Computed values

Within ωB97M-V//ωB97X-D3(BJ), the gas-phase dissociative electron attachment e⁻ + Zn(CH2Ph)Cl → ZnCl⁻ + CH2Ph (remark: not checked against measurements) is found to have a 0 K thermochemical limit for the reaction of 0.48 eV. Within PBE0-D3(BJ)//ωB97X-D3(BJ), the gas-phase ion-pair formation e⁻ + Mo(O)MeCl → MoMeCl⁺ + O⁻ + e⁻ (remark: not checked against measurements) is found to have a 0 K thermochemical limit for the reaction of 13.08 eV. Within PBE0-D3(BJ)//ωB97X-D3(BJ), the gas-phase dissociative electron attachment e⁻ + GeCl2(NEt2) → GeCl(NEt2) + Cl⁻ (remark: not checked against measurements) is found to have a 0 K thermochemical limit for the reaction of -1.41 eV. Within B2GP-PLYP-D3(BJ)//ωB97X-D3(BJ), the electron-induced heterolytic cleavage HCHO → HCO⁺ + H⁻ in the gas phase (remark: not checked against measurements) is found to have a 0 K thermochemical limit for the reaction of 11.30 eV.